Calculated properties

Q: What does PET-MAD-S 1.6 (machine-learned potential) give for PtPdSe2S2 (P2_1/c) (remark: doubtful: it relaxed to a cell whose proportions differ from the given one's by over 8%)?
A: The cell volume per atom is 22.6 Å³/atom.

Q: What does revPBE+D3 give for an ultrathin sheet of BiSbTe3 (R3m) (1-layer slab)?
A: The calculated band-gap energy is 0.86 eV.

Task: estimate the rSCAN result for CsSnI2Br perovskite (P4/mmm) (remark: doubtful: the cell and its end members may not have kept one structure).
Answer: mixing enthalpy with respect to Pm-3m CsSnI3 and Pm-3m CsSnBr3 3.054 meV/atom

Q: What does r²SCAN+D3(BJ) give for the point defect Si_Ga (site 1 of 3) in InGa3Se3S (P3m1) (1 out of 12)?
A: The calculated maximum bandgap in the neighbourhood of the Fermi energy is 0.685 eV and the calculated energy gap between occupied and unoccupied states is 0.000 eV.

Q: What does r2SCAN give for the (110) surface of Ta2Nb3CN4 (I4/mmm) (4.4 Å film)?
A: The calculated band-gap energy is 0.00 eV.

Task: estimate the PBE result for Pb2ZrTiO6 (P4mm).
Answer: cell volume per atom 14.3 Å³/atom

Q: What does PBE+D3(BJ) give for an ultrathin sheet of WSSe (R3m) (3-layer slab)?
A: The average nearest-neighbor distance is 2.454 angstrom, the geometric thickness (center to center of the outermost atoms) is 15.68 angstrom and the mean interlayer d-spacing is 6.206 angstrom.

Task: estimate the PBE result for Mo substituting for Sb (site 3 of 3) in BiSbTe2 (P3m1) (1 in 9) (remark: doubtful: it includes the strain energy of another functional's geometry).
Answer: substitutional energy 2.86 eV